crystal & system & theory & remark & A$_{iso}$(⁵⁷Fe) [MHz] & iron-57 axial hyperfine constant (A∥ − A$_{iso}$)/2 [MHz] \\
\hline
beta-gallium sesquioxide & germanium-iron pair ($\mathrm{Ge_{Ga}}$–$\mathrm{Fe_{Ga}}$), charge +1, spin 5/2, on the Ga site with 4 O at a mean 1.84 Å and the Ga site with 6 O at a mean 2.00 Å, about C1 symmetry, nucleus: Fe with 6 O at 1.93 to 2.22 Å, part of the defect and with the most spin & DD-PBE0 on HSE06 geometries & transition-metal guests' couplings missed their lab check; the orbital term is left out, and may be large & -21.0 & 0.11 \\
alpha-gallium mononitride & iron-boron pair ($\mathrm{Fe_{Ga}}$–$\mathrm{B_{Ga}}$), charge -1, spin 2, about C1 symmetry, nucleus: Fe with 4 N at 2.04 to 2.08 Å, part of the defect and with the most spin & PBEsol on HSE06 geometries & transition-metal guests' couplings missed their lab check; the orbital term is left out, and may be large & -11.5 & -4.83 \\